Simulation summary

Formula	System	Functional	Remark	Result
α-cristobalite SiO2(101) with 4.9 Cl per nm²	surface Cl atom (bonded to Si; 0.4 Å below the surface's top heavy atom; one of 4 alike)	r2SCAN+rVV10	-	Cl-Si bond distance 2.02 Å
Ru(0001), with a quarter layer of O in hcp hollows (2×2)	Cl atom (in ClHSi; bonded to Si, and to Ru of the surface) of reacted SiH2Cl2 (split into ClHSi (on O and Ru), H (on Ru) and Cl (on Ru)), coverage 0.99 per nm²	r2SCAN+rVV10	other products may be lower	Cl-Si bond distance 2.22 Å; r(Cl_ads–Ru_surf) 2.57 Å; z − z(top heavy atom of the adsorbate-free surface) 1.4 Å
adsorbate-free Ir(111)	Cl atom (bonded to Si, and to Ir of the surface) of intact adsorbed SiMe3Cl, θ = 0.98 nm⁻²	r2SCAN+rVV10	at best metastable, as a reacted form is lower	Cl-Si bond distance 2.14 Å; r(Cl_ads–Ir_surf) 2.58 Å; z − z(top heavy atom of the adsorbate-free surface) 2.6 Å
bare NiSi(010), in the setting Pnma, whose b is the shortest axis	Cl atom (bonded to Si of the surface) of reacted SiHCl3 (split into Cl2HSi (on Ni and Si) and Cl (on Si)), coverage 0.89 per nm²	r2SCAN+rVV10	the thin slab distorts; the surface is metastable, as it has a lower form; other products may be lower	r(Cl_ads–Si_surf) 2.11 Å; z − z(top heavy atom of the adsorbate-free surface) 2.0 Å
silicon (100) surface in the 2×1 reconstruction with one hydrogen atom bonded to each dimer atom	Cl atom (bonded to Si of the surface) of reacted PCl3 (split into Cl2P (on Si) and Cl (on Si)), θ = 0.85 nm⁻²	r2SCAN+rVV10	other products may be lower	r(Cl_ads–Si_surf) 2.07 Å; z − z(top heavy atom of the adsorbate-free surface) 1.6 Å